Computed values

DFT-LDA run on MoSeTe, sheet, bilayer, 180° twist, Te on top of Se finished: computed smallest direct gap = 0.834 eV
rSCAN run on Hf2GeSiO8 (space group I-4, no. 82) (remark: doubtful) finished: hole mass (harmonic mean over directions) = 1.503 m_e
DFT (PBE) run on α-calcium finished: density of states within about 0.4 eV of the Fermi level = 1.189 states/eV per atom
revPBE run on MgCdSeS (space group Pc, no. 7), SL with (m, n) = (2, 2) finished: formation energy = -1.0 eV per atom
DFT-LDA run on HfZr2MoC2N2 (space group Cm, no. 8), SL with (m, n) = (1, 1) finished: density of states within about 0.4 eV of the Fermi level = 0.450 states/eV per atom
rev-vdW-DF2 run on MoS2, sheet, two layers, turned 180°, S over a hollow finished: ionization potential = 5.6 eV
DFT (PBE) run on In2Al2P2BiSb (space group Pc, no. 7), SL with (m, n) = (2, 2) finished: mean distance from Sb to its 4 nearest neighbours = 2.809 Å, mean distance from Bi to its 4 nearest neighbours = 2.907 Å
LAK run on CoPtNi (space group Imm2, no. 44) finished: net magnetic moment = 1.1 μB per atom